a-InGaZnO4 with OH coverage of 6.9 nm⁻², Zn atom (bonded to 2 C, and to O of the surface) of intact adsorbed ZnMe2, coverage 0.86 per nm²
functional: HSE06 ΔSCF on r²SCAN+rVV10 geometries
remark: its lab check passed, but had no case like this; one small patch, and a learned potential made the glass; the surface is metastable, as it has a lower form; its calibration, in a metal, may not carry over
Zn 2p3/2 core ionization energy (relative to the vacuum level of the surface with no adsorbate, calibrated using one experimental peak): 1026.55 eV